Computed values

## Co2BiO6 in P-31m, (11-20) surface, 9.7 Å film
HSE06 results
remark: doubtful: it includes the strain energy of another functional's geometry
surface energy: 0.90 J/m2